First-principles data

| Crystal | Case | Functional | Remark | Ground-state q_Bader(Cl) [e] | Bader charge on core-ionised Cl, counting the hole's positive charge [e] | Number of electrons gained by the adsorbate on core-hole formation from Bader analysis, which overestimates the charge transfer |
|---|---|---|---|---|---|---|
| aminated m-HfO2(001) (3.8 μ-NH2 nm⁻², 3.8 μ-OH nm⁻²) | Cl atom (bonded to B, and to Hf of the surface; accepting an H bond from N) of intact adsorbed BCl3, surface concentration Γ = 0.95 nm⁻² | r2SCAN on r2SCAN+rVV10 geometries | the surface is metastable, as it has a lower form | -0.69 | 0.03 | 0.17 |
| Si(100)(2×1) with 0.5 ML OH and 0.5 ML H paired on each dimer, with OH confined to one side of the row | Cl atom (bonded to Si of the surface) of reacted PCl3 (split into Cl2P (on Si) and Cl (on Si)), surface concentration Γ = 0.85 nm⁻² | r2SCAN on r2SCAN+rVV10 geometries | the surface is metastable, as it has a lower form; other products may be lower | -0.77 | -0.05 | 0.23 |
| p(2×1)-O/W(110) (0.5 ML, threefold hollow) | Cl atom (in Cl3Ti; bonded to Ti, and to 2 W of the surface) of the adsorbed product of the step TiCl4 → TiCl3* + Cl*, surface concentration Γ = 0.88 nm⁻² | r2SCAN on r2SCAN+rVV10 geometries | the product may have lower forms | -0.59 | -0.04 | 0.59 |